Within r²SCAN+rVV10, the etch step (*Ge)(*GeH)Ge(OH)2 + H2O(g) + H2O(g) → (*Ge)Ge(OH)3 + *GeH2 + H2O(g) (H2O breaking the Ge-Ge chain bond, with a second H2O as the proton's relay; once the site has reacted with 1 H2O) on Ge(110):H (1 H per top Ge) (1.36 nm² slab model) (remark: the saddle covers only a later part of the step) is found to have a ΔZPE‡ (relative to the adsorbed state) of -0.12 eV and a zero-point energy correction to the TS energy with respect to the isolated reactants of 0.07 eV. the gas-phase abstraction Ti(CH3)2Cp2 + H → Ti(CH2)(CH3)Cp2 + H2 was studied in transition-state theory with Eckart tunneling on PW6B95-D3(BJ)//ωB97X-D3(BJ) (remark: not checked against measurements), where its log₁₀ of the rate coefficient in cm³ molecule⁻¹ s⁻¹ at 100 °C in the high-pressure limit equals -12.3, its log₁₀ of the rate coefficient in cm³ molecule⁻¹ s⁻¹ at 200 °C in the high-pressure limit equals -11.9, its log₁₀ of the rate coefficient in cm³ molecule⁻¹ s⁻¹ at 300 °C in the high-pressure limit equals -11.7 and its log₁₀ of the rate coefficient in cm³ molecule⁻¹ s⁻¹ at 400 °C in the high-pressure limit equals -11.5. Within r²SCAN-D4//ωB97X-D3(BJ), the TaI5·HN(CH3)2 adduct preceding gas-phase protolysis to Ta(N(CH3)2)I4 and HI (2S+1 = 1) (remark: not checked against measurements) is found to have an enthalpy at 298 K with respect to the infinitely separated reactants of -96.7 kJ/mol. Si on Y's site next to a vacancy of O in cubic Y2O3 (Ia-3) (charge +2, spin 1/2, on the Y site with 6 O at a mean 2.28 Å, about C1 symmetry) was studied in DD-PBE0 on HSE06 geometries, where its combined contribution of all oxygen atoms to the net spin magnetisation equals 0.31 electrons, its combined contribution of all silicon atoms to the net spin magnetisation equals 0.01 electrons and its combined contribution of all yttrium atoms to the net spin magnetisation equals 0.68 electrons. Within HSE06 on r²SCAN geometries, an O atom (bonded to 2 Ga and 2 Zn; 2.82 Å from the defect) at an O vacancy (charge 0; the missing O was bonded to 2 Ga and 1 Zn; nearest metals Ga at 1.5 Å, Ga at 1.6 Å, Zn at 2.2 Å, Zn at 3.6 Å and Zn at 3.6 Å) in amorphous In-Ga-Zn-O (In:Ga:Zn = 1:4:1) (remark: such values missed their lab check; a learned potential made the glass) is found to have a ¹⁷O quadrupole coupling C_Q (eQV_zz/h) of 3.18 MHz. One impact of a neutral 5 eV H atom on clean Ru(0001) surface (normal incidence, impact line 0.77 Å from a top Ru atom and 1.30 Å from another Ru atom 2.0 Å below the top, slab at 0 K, at peak force on the projectile) was studied in r²SCAN molecular dynamics (remark: one trajectory, not a mean; leaves out the loss to the electrons, which may be larger), where its total force on the impinging particle equals 24.9 eV/Å, its r_NN(projectile–Ru) equals 1.11 Å, its projectile depth below the topmost host atom (negative if above) equals -0.75 Å and its E_k(projectile) equals 2.93 eV. Within PBE0-D3(BJ)//ωB97X-D3(BJ), the entrance-channel complex of the gas-phase ZrH3Cl + AlH3 → ZrH4 + AlH2Cl exchange reaction (2S+1 = 1) (remark: not checked against measurements) is found to have an enthalpy at 298 K with respect to the infinitely separated reactants of -202.2 kJ/mol. Ti on Hf's site next to interstitial H in monoclinic HfO2 (P21/c) (net spin 1 μB at charge -2 and 2 μB at charge -3) was studied in DFT-r2SCAN (remark: the pair isn't bound at some charges; one charge would lose its carrier to a band; such barriers missed their lab check, and real ones can be far lower), where its classical barrier to electron trapping by the defect in charge state -2, from configuration-coordinate curves equals 0.22 eV. A pair made of Hf-site W and interstitial H in HfZrO4 (Pc, No. 7) (polar o-phase, Hf/Zr on alternating (001) planes, q = +1, defect point group C1) was studied in DFT-r2SCAN, where its d(H–O) at the defect equals 0.974 Å, its H...O separation between the hydrogen of the defect and the closest acceptor it points towards equals 2.018 Å and its total spin magnetic moment equals 2 μB. An Al atom (bonded to 4 O at 1.68 to 1.77 Å; 3.4 Å from the defect's centre; 1.5 Å into the amorphous Al2O3 from the interface) at In on Al's site (charge 0; 0.9 Å into the amorphous Al2O3 from the interface) in a stack of amorphous Al2O3/amorphous InGaZn4O7 heterostructure was studied in DFT-HSE06 (remark: one small model of the interface), where its ground-state intrinsic atomic orbital (IAO) charge on the aluminum atom equals 1.29 e. The band of the C-C stretch of CH bonded to two C and Hf (the lower in wavenumber of 2 such; one mode per cell) at the reacting site before the step O-Hf(C5H5)(OH)2* + H2O → O-Hf(OH)3* + CpH (earlier: HfCp(NMe2)3 binds at O-H and loses NMe2 as HNMe2, then H2O replaces the grafted group's NMe2 with OH, releasing HNMe2 (twice)) on α-cristobalite SiO2(101) with 4.9 single silanols per nm² (1.6 nm² cell) was studied in rev-vdW-DF2 (remark: not checked against measurements), where its I_IR per cell (E ⊥ surface) equals 0.3 km/mol. tetragonal NbAl3 (I4/mmm, No. 139) (D0₂₂ structure, compressive loading in the [001] direction, remaining stresses relaxed) was studied in DFT-r2SCAN, where its length of the most stretched Nb–Al bond at 0% compressive strain equals 2.710 Å, its length of the most stretched Nb–Al bond at 0.8% compressive strain equals 2.713 Å, its length of the most stretched Nb–Al bond at 2% compressive strain equals 2.718 Å, its length of the most stretched Nb–Al bond at 4% compressive strain equals 2.728 Å, its length of the most stretched Nb–Al bond at 6% compressive strain equals 2.739 Å and its length of the most stretched Nb–Al bond at 8% compressive strain equals 2.754 Å.